Calculations on V_O with added S near the a-HfO2/a-In2O3 interface (2.0 Å into the a-HfO2 from interface 1) with r2SCAN (remark: one site in one model; a lower structure may be missing; not checked against measurements) yield a binding energy with respect to atomic S (positive = exothermic binding) at EF = EV of amorphous In2O3 of 5.03 eV and a dissociation energy for release of a free S atom, EF at midgap of a-In2O3 of 3.90 eV.
With HSE06, we obtain for V_O with added S near the a-Al2O3/a-InGaZnO4 interface (2.4 Å into the a-InGaZnO4 from interface 1) (remark: one site in one model; a nearby site is lower; a lower state of another sort isn't counted; a lower structure may be missing; not checked against measurements) a S binding energy with EF at the conduction band edge of a-InGaZnO4 (free-atom reference, positive = bound) of 4.73 eV.
With HISS, we obtain for V_O with added S near the a-HfO2/a-InGaZn4O7 interface (0.2 Å into the a-HfO2 from interface 1) (remark: one site in one model; includes a wider rearrangement of the stack; not checked against measurements) an Eb(S) at constant q = +1 (vs. free S atom, Eb > 0 means bound) of 3.30 eV.
Calculations on an O vacancy with added S near the interface of amorphous SiO2 on amorphous InGaZnO4 (model 2) (1.3 Å into the amorphous InGaZnO4 from interface 2) with HISS (remark: one site in one model; a lower structure may be missing; includes a wider rearrangement of the stack; an unsure charge correction; its depth differs with its charge; not checked against measurements) yield a binding energy with respect to atomic S (positive = exothermic binding) at EF = EV of amorphous InGaZnO4 of 7.36 eV and a dissociation energy for release of a free S atom, EF at midgap of a-InGaZnO4 of 3.80 eV.